{"compound": "AlBiS", "space_group": "Cmc21", "system": "-3% biaxial strain in the (001) plane", "method": "r2SCAN meta-GGA", "calculated band gap [eV]": 0.00}